Computed values

Formula & Symmetry & Case & Functional & Remark & Result \\
\hline
monoclinic In3Ga3Al2N8 & Pm, no. 6 & neutral point defect v_N (site 2 of 8), 32 atoms per supercell, pure elements as reference & PBEsol & - & E_f 3.05 eV \\
tetragonal TiCuSb(001) surface & I4/mmm, no. 139 & 13.4 Å thick & WC & doubtful: it includes the strain energy of another functional's geometry & surface energy 0.92 J m⁻² \\
monoclinic In5GaN4As2 & Cm, no. 8 & neutral point defect Ga_i, 24 atoms/cell & r2SCAN+SOC & - & density of electronic states g(E) within roughly 0.4 eV on either side of the Fermi level 0.112 states/eV per atom \\
rhombohedral Ca3Mg8La & R3m, no. 160 & neutral point defect Ca_i, 48 atoms per supercell, pure elements as reference & r2SCAN & doubtful & E_f 2.38 eV \\
rhombohedral Fr3K2AgSb2 & R-3m, no. 166 & neutral point defect Sb_Ag, 32 atoms per supercell, pure elements as reference & HSE06 & doubtful: it includes the strain energy of another functional's geometry & E_f 1.03 eV \\
monoclinic Hf2WTiTe8 & C2/m, no. 12 & - & LDA & - & density of electronic states g(E) within roughly 0.4 eV on either side of the Fermi level 0.559 states/eV per atom \\
tetragonal Hg5S2Te3(100) surface & I-4m2, no. 119 & 6.7 Å thick & rMS-RPBEl & doubtful: it includes the strain energy of another functional's geometry & surface energy 0.05 J m⁻² \\
trigonal YSc2S3 & P-3m1, no. 164 & - & PBEsol & - & volume per atom 18.1 Å³/atom \\
orthorhombic Mn8Al7As & Cmmm, no. 65 & intermediate pair & PBEsol & doubtful & pair interaction energy (negative = attractive) 0.029 eV \\
trigonal Nb2CuCS2(11-20) surface & P3m1, no. 156 & 8.3 Å thick & HSEsol & - & workfunction 4.66 eV \\
trigonal Ba3MnNb2O9 & P-3m1, no. 164 & neutral point defect v_O (next to 1 Mn and 1 Nb), 30 atoms per supercell, pure elements as reference & vdW-DF2 & doubtful: it includes the strain energy of another functional's geometry & E_f 5.87 eV \\
tetragonal Au9AgIn2 & P4/mmm, no. 123 & neutral point defect v_Au (site 4 of 4), 24 atoms/cell & r2SCAN & - & mean outward NN displacement Δr around the defect -0.051 Å; greatest distance moved by any host atom 0.139 Å \\